Simulation summary

ordered Ba0.5Ca0.5TiO3 (Amm2) (cell parameters taken from BaSrTi2O6) was studied in PBE+U, where its effective mass of electrons equals 0.82 m_e.

Within r²SCAN, scheelite-type CeAsO4 (cell parameters taken from SmAsO4) is found to have a net magnetic moment μ of 0.2 μB/atom.

Within AM05, Heusler Ni2CuSb is found to have a volume of 13 Å^3/atom.

Within LDA, HgMn3Te4 (P-3m1) (AFM stacking of FM (10-10) layers) (remark: doubtful: it includes the strain energy of another functional's geometry) is found to have an energy difference ΔE with respect to the ferromagnetically initialised state of 26.65 meV per Mn atom.

Within PBE, SnAl2 (P-3m1) (cell parameters taken from GaAl2) (remark: without LO-TO splitting) is found to have a top zone-centre optical mode of 348 1/cm.

CdZn5SeTe5 (P3m1) was studied in r²SCAN+D3(BJ), where its effective mass of electrons equals 0.15 m_e.

InGa7P5As3 (Cm) was studied in HSE06@PBE (remark: doubtful: the k-mesh, or the interpolation on it, may be too coarse), where its calculated E_g equals 1.6 eV.

cubic NbC was studied in PBE, where its ρ equals 7.714 g/cc, its avg. NN distance r_NN equals 2.244 angstrom, its a-axis length equals 4.487 angstrom and its Nb-site bond length averaged over the 6 nearest neighbours equals 2.244 angstrom. When it is measured, the density is 7.8 g/cm³ (298 K) and a = 4.44 Å (NaCl type).

ordered Hf0.25Zr0.75O2 (Pmm2) ((010)-plane biaxial strain: +1%) was studied in PBE, where its a-axis length equals 3.653 angstrom, its lattice constant b equals 7.176 angstrom, its lattice parameter c equals 5.331 angstrom, its ρ equals 6.893 g/cc, its avg. NN distance r_NN equals 2.070 angstrom and its d_min(O–first shell) equals 2.062 angstrom.

HfVTi2O8 (Cmm2) was studied in PBE, where its largest single-site spin moment (m_max) equals 0.814 μB.

SbAuNAs (R3m) (under 3 GPa pressure) was studied in LDA, where its density of states at the Fermi level equals 0.373 states/eV per atom and its average v_F equals 4.663 10⁵ m/s.

AlBiFe2O6 (R3) (under uniaxial strain of +3% in the [0001] direction) was studied in PBEsol (remark: doubtful), where its effective mass of electrons equals 1.73 m_e.

ordered Zr0.5Ti0.5NI (Pmm2) was studied in PBE+D3(BJ) (remark: without LO-TO splitting), where its top zone-centre optical mode equals 653 1/cm.

Within PET-MAD-S 1.6 (machine-learned potential), ordered Ga1.5Al0.5NP (Cm) is found to have a volume of 15 Å^3/atom.

Within SevenNet-l3i5 (machine-learned potential), V6FePt (Pm-3) is found to have a polycrystalline shear modulus in the Voigt-Reuss-Hill approximation of 55.08 GPa, a Young's modulus (Voigt–Reuss–Hill average) of 152.3 GPa, an elastic stiffness constant C11 of 284.6 GPa, an elastic stiffness constant C12 of 182.2 GPa, an elastic stiffness constant C44 of 57.83 GPa and a ν_VRH of 0.383.

Within PBEsol, an ultrathin sheet of TiFeCl6 is found to have a calculated E_g of 0.0 eV.